DFT results

orthorhombic TiCo [Pnma], (0 1 0) facet, 6.1 Å film by DFT-PBEsol => N(E) within ~0.2 eV of EF 1.217 states/eV per atom
tetragonal Ta4WRu [P4/mmm], (1 1 0) facet, 4.5 Å film by DFT (r2SCAN) => N(E) within ~0.2 eV of EF 1.289 states/eV per atom
tetragonal SrMg3La2 [P4/mmm], (1 1 0) facet, 11.3 Å film by MS1 => N(E) within ~0.2 eV of EF 1.041 states/eV per atom
tetragonal Ba5Ga [P4/mmm] by GAM => N(E) within ~0.2 eV of EF 1.461 states/eV per atom
cubic HfAu2Zn [Fm-3m], (1 1 0) facet, 9.2 Å film by DFT-PBEsol => N(E) within ~0.2 eV of EF 0.580 states/eV per atom
Ca8Mg2Rh [C2/m], (001) surface, 20.1 Å film by DFT (LDA) => N(E) within ~0.2 eV of EF 0.879 states/eV per atom
tetragonal ruthenium monoboride [I4_1md], (1 1 0) facet, 7.0 Å film by r²SCAN+rVV10 => N(E) within ~0.2 eV of EF 0.708 states/eV per atom
La5Ga4Al [P4/mmm], (101) surface, 10.9 Å film by hybrid DFT (HSE06) => N(E) within ~0.2 eV of EF 0.533 states/eV per atom
tetragonal YFe2BSi [I4mm] by MGGAC => N(E) within ~0.2 eV of EF 0.528 states/eV per atom, near-EF spin polarization 36.97 %, largest on-site spin moment 2.338 Bohr magnetons
η-manganese(II) nitride [I4/mmm], (1 1 0) facet, 4.0 Å film by DFT-PBEsol (remark: not the ground state) => N(E) within ~0.2 eV of EF 0.722 states/eV per atom, near-EF spin polarization -14.68 %, largest on-site spin moment 2.235 Bohr magnetons
PdCu3Ga3 [P63/m], (0001) surface, 10.4 Å film by OFR2 => N(E) within ~0.2 eV of EF 0.401 states/eV per atom
MnIr3Al2 [P-3m1], (10-10) surface, 14.7 Å film by DFT (LDA) => N(E) within ~0.2 eV of EF 0.604 states/eV per atom, near-EF spin polarization 31.98 %, largest on-site spin moment 3.201 Bohr magnetons